Calculated properties

A neutral Ru vacancy (site 1 of 2) in Ru3CoRh2Al6 in Cmmm (36-atom cell) was studied in PBEsol, where its density of states within about 0.4 eV of the Fermi energy equals 0.474 states/eV per atom.
Within r2SCAN-L, monoclinic Pd$_{3}$NiSe$_{8}$ in C2/m is found to have a theoretical energy gap of 0.0 eV.
The neutral $\mathrm{Al_{N}}$ defect in trigonal Y$_{9}$Al$_{3}$N$_{2}$ in P-3m1 (28-atom host supercell) was studied in HSE06, where its density of states within about 0.4 eV of the Fermi energy equals 0.547 states/eV per atom.
Within rev-vdW-DF2, tetragonal Mg$_{2}$Sc$_{3}$Hf in P4/mmm is found to have a density of states within about 0.4 eV of the Fermi energy of 1.158 states/eV per atom.
Within r2SCAN+rVV10, the (100) surface of tetragonal BaNi$_{2}$SnSb in P4/nmm (4.5 Å thick film) is found to have a work function φ of 3.5 eV.
D019 Fe$_{3}$Ga in P6$_{3}$/mmc was studied in HSE12, where its density of states within about 0.4 eV of the Fermi energy equals 0.330 states/eV per atom, its spin polarization near E$_{F}$ equals -29.03 % and its maximum site-projected spin moment equals 3.178 μ_B. Measurements on Fe3Ga (Fm-3m) find an ordered moment of 1.5 μB (for Fe, 298 K, site A).
Within r2SCAN+SOC, the (001) surface of orthorhombic Sr$_{2}$Rh$_{3}$Sb$_{4}$ in Fmmm (19.9 Å thick film) is found to have a work function φ of 3.6 eV.
The $\mathrm{B_{C}}$ defect (next to 3 Ta and 3 V) in monoclinic Ta$_{3}$V$_{2}$C$_{5}$ in C2/m (substitution level 1/15) was studied in r2SCAN+SOC, where its density of states within about 0.4 eV of the Fermi energy equals 0.361 states/eV per atom.